{"compound": "Li₂CrTi₂OF₁₄", "space_group": "I4₁/a, #88", "method": "r2SCAN+rVV10", "net spin moment [μ_B/atom]": 0.00}
{"compound": "BiTe₂S", "space_group": "Cmcm, #63", "method": "optB86b-vdW", "ΔH_f [eV atom⁻¹]": -0.10}
{"compound": "CsSnAs", "space_group": "P63mc", "method": "r2SCAN+rVV10", "ΔH_f [eV atom⁻¹]": -0.50}
{"compound": "Ge(OH)₂", "space_group": "P3̄m1, #164", "method": "r2SCAN+rVV10", "net spin moment [μ_B/atom]": 0.00}
{"compound": "HgTe", "space_group": "P-1", "method": "HSE06", "calculated E_g [eV]": 1.35, "measured": "HgTe (F-43m): band gap = 0.0 eV (300 K)"}
{"compound": "Ca₂GaAs", "space_group": "Cmcm, #63", "method": "r²SCAN", "ΔH_f [eV atom⁻¹]": -0.88}
{"compound": "Os₂HfGe", "space_group": "Fm3̄m, #225", "method": "r²SCAN", "calculated density [g cm⁻³]": 17.06, "E_hull (compound itself excluded from the hull) [meV atom⁻¹]": 187, "E_coh per atom [eV atom⁻¹]": 6.93, "D(E_F) [per eV per atom]": 0.03}
{"compound": "cristobalite-type germanium(IV) oxide", "space_group": "P4₁2₁2, #92", "method": "r²SCAN", "ΔH_f [eV atom⁻¹]": -1.75, "measured": "GeO2 (quartz form, P3121): formation enthalpy = -540.1 kJ/mol (298 K)"}
{"compound": "Se₄S₅", "space_group": "C2, #5", "method": "r2SCAN+rVV10", "net spin moment [μ_B/atom]": 0.00}
{"compound": "RbK2As7", "space_group": "P-1", "method": "r²SCAN", "high-frequency dielectric constant ε_∞ (r2SCAN)": 5.21}
{"compound": "LiFeS₂", "space_group": "P1, #1", "system": "transition: Curie", "method": "r2SCAN fit to orders", "Weiss temperature θ from a fit to spin-configuration energies [K]": -2150}
{"compound": "MgSnP2", "space_group": "I-42d", "method": "PBE", "atomic volume [Å³/atom]": 25.6}
{"compound": "CsCdAlSe3", "space_group": "C2221", "method": "r²SCAN", "ΔH_f [eV atom⁻¹]": -1.08}
{"compound": "Pt₄SbTe₃Cl", "space_group": "R3̄m, #166", "method": "r²SCAN", "calculated density [g cm⁻³]": 8.70, "E_hull (compound itself excluded from the hull) [meV atom⁻¹]": 35, "E_coh per atom [eV atom⁻¹]": 4.15, "D(E_F) [per eV per atom]": 0.50}
{"compound": "SbAsO₃", "space_group": "P2₁/c, #14", "method": "r2SCAN+D3", "ΔH_f [eV atom⁻¹]": -1.33}
{"compound": "BaGdCuTe₂Se", "space_group": "Cmcm, #63", "method": "r²SCAN", "atomic volume [Å³/atom]": 29.6}